Calculated properties

- α-cristobalite SiO₂(101) with a single-silanol density of 4.9 nm⁻², band of the O-H stretch of hydrogen-bonded OH bonded to Si (the lower in wavenumber of 2 such; one mode per cell) at the reacting site after the step Si-O-H* + HfCl4 → Si-O-HfCl3* + HCl (earlier: SiCl4 binds at O-H and loses Cl as HCl, then H2O replaces the grafted group's Cl with OH, releasing HCl (three times)), 1.6 nm² surface cell: r2SCAN+rVV10 (remark: such values missed their lab check in r2SCAN+rVV10; the product may have lower forms; rough for a hydrogen-bonded group) fundamental frequency in the Morse oscillator model 3119 cm-1